Simulation summary

| Crystal | Space group | Case | Functional | Remark | Result | measured |
|---|---|---|---|---|---|---|
| Mg2AlGa3O8 | No. 166 | - | MACE-MPA-0 (machine-learned potential) | - | elastic constant C44 67.41 GPa; VRH Poisson's ratio 0.296; polycrystalline longitudinal sound velocity 7.569 km/s; polycrystalline transverse sound velocity 4.071 km/s; θ_D^el 618.2 K | - |
| W3MoO8 | No. 25 | - | HSE06+D3(BJ) | - | E_form -1.8 eV/atom | - |
| ZrTiOSe | No. 187 | - | LAK | - | average DOS within approximately ±0.2 eV of the Fermi level 0.694 states/eV per atom | - |
| Rb4K4SeS3 | No. 6 | - | MACE-MPA-0 (machine-learned potential) | - | polycrystalline transverse sound velocity 1.847 km/s; θ_D^el 189.0 K | - |
| MgBeZn2Te4 | R3m | - | TASK | - | calculated minimum direct band gap 3.001 eV | - |
| BeMgCd2Te4 | No. 111 | - | SevenNet-l3i5 (machine-learned potential) | - | mean atomic volume 32 Å³ per atom | - |
| In5Ga2As7 | No. 119 | - | hybrid DFT (HSE06) | - | mean atomic volume 27 Å³ per atom | - |
| SrGaN | No. 129 | uniaxially strained by -3% along [100] | r2SCAN+D3(BJ) | - | mean atomic volume 18 Å³ per atom | - |
| ZrAgZn | No. 187 | - | TPSS | - | mean carrier speed at the Fermi energy 3.966 10⁵ m/s | - |
| TaNi4 | I4/m | - | DFT (r2SCAN) | - | average DOS within approximately ±0.2 eV of the Fermi level 1.159 states/eV per atom | - |
| Zn2GeO4 | No. 121 | - | GW (G0W0@HSE06) | - | calculated minimum direct band gap 5.025 eV | Zn2GeO4 (R-3): band gap = 4.9 eV (300 K) |
| CaPdGa2Sn | No. 107 | keeping the CaPdGa2Ge lattice | DFT (LDA) | - | average DOS within approximately ±0.2 eV of the Fermi level 0.323 states/eV per atom | - |
| PdCu2Al | F-43m | - | EAM (force field) | without LO-TO splitting | highest Γ-point phonon frequency 252 1/cm | - |
| Hg5SeTe4 | R3m | - | hybrid DFT (HSE06) | - | calculated E_gap 0.0 eV | - |
| Zr2HfN3 | Immm | - | DFT-PBEsol | without LO-TO splitting | highest Γ-point phonon frequency 517 1/cm | - |
| MoAl | No. 51 | - | RPA@r2SCAN | - | E_form -0.1 eV/atom | - |